First-principles data

Crystal & Case & Method & Remark & Result \\
\hline
a-InGaZnO$_4$ & O atom (bonded to 1 In and 3 Ga at 1.85 to 2.17 Å), defect-free, quenched sample 5 & r2SCAN with semicore states & such values missed their lab check; a learned potential made the glass; the sign means little, as η is near 1 & quadrupole coupling C_Q of ¹⁷O -2.92 MHz \\
gaseous Si(NEt2)2 & name: bis(diethylamido)silicon & ωB97M-V//ωB97X-D3(BJ) & - & change in the cation's energy on relaxing from the neutral's geometry -0.33 eV \\